## Mg2GeO4 in Fd-3m, (100) surface, ending in half a plane of Mg2O4 over Ge, from the bulk band edges
r2SCAN results
EA: 5.04 eV

## SnGeSe2(010) in #26, terminated by Sn over 2 Se, from the bulk band edges
HSE06 results
EA: 3.50 eV

## EuAl3(BO3)4 (europium aluminium borate) in #5, (110) face, terminated by O over O, B and EuO, from the bulk band edges
r2SCAN results
EA: 6.74 eV

## CuHg2AlS4(110) in #82, terminated by half a layer of CuHg over S, from the bulk band edges
HSE06 results
EA: 5.51 eV

## Sr3In2O6(101) in #139, terminated by InO over O, from the bulk band edges
r2SCAN results
EA: 3.03 eV

## ZnIn2TeSe3(001) in #1, terminated by half a layer of In over Te, from the bulk band edges
r2SCAN+rVV10 results
EA: 4.24 eV

## Na2ZnS2 in Ibam, (010) surface, ending in Na over S, from the bulk band edges
HSE06 results
EA: 1.82 eV

## Cu6Zn3Sn3Se4S8 in Cm, (20-1) surface, ending in Zn3Sn3S6 over Cu6Se4S2, from the bulk band edges
HSE06 results
EA: 4.56 eV

## Ni(VO)2(PO4)2 in P21/c, (010) surface, ending in half a plane of O over V, from the bulk band edges
HSE06 results
EA: 3.91 eV

## BaVO2(SeO3)F(100) in #61, terminated by O over V, from the bulk band edges
HSE06 results
EA: 3.42 eV

## cubic perovskite KMnF3 in Pm-3m, (210) surface, ending in half a plane of KF over MnF2, from the bulk band edges
r2SCAN+U results
EA: 0.57 eV

## AgP2 (silver diphosphide) in #14, (100) face, terminated by Ag over P, from the bulk band edges
r2SCAN results
EA: 3.03 eV

## gamma-barium metaphosphate(10-1), terminated by 2 O over O, from the bulk band edges
r2SCAN results
EA: 1.29 eV

## LiGdCl4(112) in #88, terminated by half a layer of Cl over Cl, half a layer of Cl and Cl, from the bulk band edges
r2SCAN results
EA: 4.90 eV

## lisiguangite (BiCuPtS3), (100) face, terminated by Bi over Cu, 3 S, Bi, 2 Pt, Cu and 3 S, from the bulk band edges
HSE06 results
EA: 2.40 eV

## SrV(AsO4)2 in C2/m, (11-1) surface, ending in O over Sr, from the bulk band edges
r2SCAN+U results
EA: 4.41 eV